DFT-PBEsol predicts that the cadmium zinc selenide Cd3ZnSe4 [P-43m, no. 215] has a VRH shear modulus G of 18.07 GPa, a Young's modulus E in the Hill approximation of 48.89 GPa, an elastic stiffness c11 of 69.81 GPa, an elastic stiffness c12 of 48.28 GPa and an elastic stiffness c44 of 25.55 GPa. DFT-PBE gives Pt2Ni2GeSi3 [Pm] (-1.6% biaxial strain in the (100) plane) a largest Ni–ligand distance in the first coordination shell of 2.897 Å and a (100) out-of-plane strain of 1.490 %. DFT-PBEsol predicts that w-boron nitride [P6_3mc, no. 186] (biaxially strained by -3% in the (0001) plane) has a static dielectric constant of 6.5. Experimentally, unstrained BN (phase not stated) has a static permittivity of 7.1 (298 K, from infrared measurement). DFT-r2SCAN gives the cesium manganese tin oxide CsMnSnO4 [Pna2_1, no. 33] a highest spin moment of any atom of 3.620 Bohr magnetons. DFT (LDA) gives Ni4SiGe3 [Pm, no. 6] (applied [001]–[100] shear of +3.6%) a DOS near E_F (about ±0.2 eV) of 0.286 states/eV per atom, an energy relative to the unstrained structure of 6.721 meV per atom and a shearing stress of 4.732 GPa. MACE-MPA-0 (machine-learned potential) gives Hf2NbTi5Si8 [Pmm2] (-2.4% biaxial strain in the (010) plane) an energy relative to the unstrained structure of 5.880 meV per atom and an average in-plane stress (tensile positive) of -2.608 GPa. EAM (force field) gives Co2CuAl2 intermetallic [R3m, no. 160] a V/N of 13.3 A^3/atom. MACE-MPA-0 (machine-learned potential) gives Pd4SiGe3 [I4mm, no. 107] (-0.8% uniaxial deformation along [100]) a V/N of 15.4 A^3/atom.